GaZnNb4 (P4/mcc) by r2SCAN meta-GGA → ratio of absorption cross-section to particle volume for a small sphere suspended in water at wavelengths of 400 to 700 nm 13 μm²/μm³, ratio of absorption cross-section to particle volume for a small sphere suspended in water at wavelengths of 700 to 1350 nm 4.0 μm²/μm³
Al3Co2La5 (Cmcm) by r2SCAN meta-GGA → ħω_p 1.79 eV, root-mean-square Fermi velocity 1.94 ×10⁵ m/s, product of resistivity and mean free path 31.9 ×10⁻¹⁶ Ω m², lowest plasma frequency ω_p 1.58 eV, max. plasma freq. 2.01 eV, ρλ product along the best axis 26.0 ×10⁻¹⁶ Ω m²
La6AgSe5 (C2/m) by r²SCAN+rVV10 → bare conduction-electron plasma energy E_p 2.21 eV, smallest eigenvalue of the unscreened plasma frequency tensor 2.01 eV, lowest bulk plasmon energy 11.49 eV, Q_LSP (−ε′/ε″) at 633 nm 0.75, solar absorptance α_s (opaque) 49 %, luminous transmittance of a 10 nm thick film 73 %
BiCaTlCl6 (P-31c) by r²SCAN with spin–orbit coupling → VB spin splitting 0.00 meV, spin-splitting coefficient α_VB 0.00 eV Å, conduction-band spin splitting 0.00 meV, conduction-band spin-splitting coefficient α 0.00 eV Å